Task: estimate the RPBE-D3//r2SCAN+rVV10 result for Ta(NtBu)(NEt2)3 adsorbed on Si(100)-(2×1), with one OH and one H on each dimer, and every OH on the same side of the row (coverage 0.42 per nm², reacted: TaC16H40N4 (with H from the surface, on O)) (remark: not checked against measurements; other products may be lower).
Answer: reactive adsorption energy from the gas (negative if exothermic) -1.82 eV

Q: What does HSE06-D3//r2SCAN+rVV10 give for clean alpha-phase Al2O3(0001) substrate after SiH3 adsorption (coverage 0.73 per nm², reacted: split into SiH2 (on O) and H (on Al), 1 Si-H bond opened) (remark: not checked against measurements; other products may be lower)?
A: The reactive adsorption energy from the gas (negative if exothermic) is -1.72 eV.

Task: estimate the vdW-DF2 result for the H2Se adsorption complex on clean Ir(111) (coverage 0.98 per nm², reacted: split into Se (on Ir) and 2 × H (on Ir), 2 Se-H bonds opened) (remark: the same calculation in r2SCAN+rVV10 missed its lab check; other products may be lower).
Answer: reactive adsorption energy from the gas (negative if exothermic) -2.24 eV

Task: estimate the r2SCAN+rVV10 result for 1,3-dimethylimidazol-2-ylidene adsorbed on Co(0001), with a full layer of H in fcc hollows (coverage 1.19 per nm², reacted: C5H9N2 (with H from the surface, unbound)) (remark: not checked against measurements; other products may be lower).
Answer: reactive adsorption energy from the gas (negative if exothermic) -1.71 eV

Task: estimate the rev-vdW-DF2 result for the HCl adsorption complex on clean Ru(0001) (coverage 0.99 per nm², reacted: split into Cl (on Ru) and H (on Ru), 1 Cl-H bond opened) (remark: the same calculation in r2SCAN+rVV10 missed its lab check; other products may be lower).
Answer: reactive adsorption energy from the gas (negative if exothermic) -2.37 eV

Task: estimate the rev-vdW-DF2 result for acetylacetone (enol) adsorbed on Mo(110), with half a layer of O in threefold hollows (2×1) (coverage 0.89 per nm², reacted: split into C5H7O2 (on Mo) and H (on Mo), 1 O-H bond opened) (remark: not checked against measurements; other products may be lower).
Answer: reactive adsorption energy from the gas (negative if exothermic) -2.40 eV

Q: What does rev-vdW-DF2 give for H2S on the bare TiC(100) surface (coverage 0.82 per nm², reacted: split into SH (on C and Ti) and H (on C), 1 S-H bond opened) (remark: the same calculation in r2SCAN+rVV10 missed its lab check; other products may be lower)?
A: The reactive adsorption energy from the gas (negative if exothermic) is -0.97 eV.

Task: estimate the RPBE-D3//r2SCAN+rVV10 result for SiCl4 adsorbed on amorphous InGaZnO4 with 6.9 OH per nm² (coverage 0.86 per nm², reacted: split into SiCl3 (on O) and Cl (on Ga), 1 Si-Cl bond opened) (remark: not checked against measurements; one small patch, and a learned potential made the glass; the surface is metastable, as it has a lower form; other products may be lower).
Answer: reactive adsorption energy from the gas (negative if exothermic) -1.85 eV

Q: What does rev-vdW-DF2//r2SCAN+rVV10 give for AlEt3 adsorbed on bare rutile SnO2(110) (coverage 0.78 per nm², reacted: split into AlC2H5 (on O) and C4H10 (unbound), 2 Al-C bonds opened and 1 C-C bond formed) (remark: not checked against measurements; electrons probably enter the slab's conduction band, so it's sensitive to the cell and method; depends on the slab's thickness; counts from the monomer, though the vapour can be largely dimers; other products may be lower)?
A: The reactive adsorption energy from the gas (negative if exothermic) is -4.90 eV.

Task: estimate the r2SCAN+rVV10 result for HCl on pristine hexagonal wurtzite ZnO(10-10) (coverage 0.75 per nm², reacted: split into Cl (on Zn) and H (on O), 1 Cl-H bond opened) (remark: not checked against measurements).
Answer: reactive adsorption energy from the gas (negative if exothermic) -2.22 eV

Q: What does RPBE-D3//r2SCAN+rVV10 give for HfCp2Me2 adsorbed on dried amorphous SiO2, with strained, exposed Si and 1.4 free OH per nm² (coverage 0.69 per nm², reacted: split into HfC11H13 (on O) and CH3 (on Si), 1 Hf-C bond opened) (remark: the same calculation in r2SCAN+rVV10 missed its lab check; one small patch, and a learned potential made the glass; the surface is metastable, as it has a lower form; other products may be lower)?
A: The reactive adsorption energy from the gas (negative if exothermic) is -4.09 eV.

Q: What does RPBE-D3//r2SCAN+rVV10 give for SiCl4 adsorbed on a bare anatase TiO2(001) slab (coverage 0.78 per nm², reacted: split into SiCl3 (on O and Ti) and Cl (on Ti), 1 Si-Cl bond opened) (remark: not checked against measurements; the real surface's reconstruction is left out; other products may be lower)?
A: The reactive adsorption energy from the gas (negative if exothermic) is -2.24 eV.